Calculated properties

r²SCANh predicts that Sr2SeTe [P4/mmm] has a computed lowest direct bandgap of 2.842 eV. HISS predicts that lutetium titanium niobium germanide (Lu<sub>2</sub>TiNbGe<sub>2</sub>) [P-4m2] has an electronic density of states near the Fermi level (within about 0.2 eV) of 0.426 states/eV per atom. HSEsol predicts that cadmium lead selenide (CdPb<sub>3</sub>Se<sub>4</sub>) [Pm-3m] has an electronic density of states near the Fermi level (within about 0.4 eV) of 0.079 states/eV per atom, a Voigt–Reuss–Hill shear modulus of 30.68 GPa, a polycrystalline Young's modulus (Hill) of 78.35 GPa, a frequency of the highest optical mode at Γ in the computed cell of 103.4 1/cm, a Poisson's ratio (Voigt–Reuss–Hill average) of 0.277 and a longitudinal sound speed in the polycrystalline material of 3.500 km s⁻¹. HSE06+D3(BJ) predicts that AuAsSe [Cm] has an electronic density of states near the Fermi level (within about 0.2 eV) of 0.294 states/eV per atom. optB88-vdW gives Al2Sn4O11 [P-1] a m<sub>e</sub>* of 0.26 mₑ. revPBE0 gives beta-BaHfP<sub>2</sub>O<sub>8</sub> ((0001) in-plane biaxial strain of +0.75%) a computed E<sub>gap</sub> of 6.92 eV. AM05 predicts that Hf<sub>4</sub>ZnC<sub>2</sub>P [P-6m2] has a cell volume per atom of 15.4 Å³/atom. AM05 gives ordered GaP<sub>0.75</sub>As<sub>0.25</sub> [Pmm2] (remark: doubtful: it includes the strain energy of another functional's geometry) a formation enthalpy of -0.38 eV/atom.